DFT results

yttrium iodide, two-dimensional crystal, on the lattice of SbI3
functional: DFT-PBE
conduction band minimum below the vacuum level: 3.49 eV

GeSi2 (P3m1, no. 156), -3% uniaxial strain along [0001]
functional: r2SCANh
calculated smallest valence-to-conduction band gap at the same k-point: 1.498 eV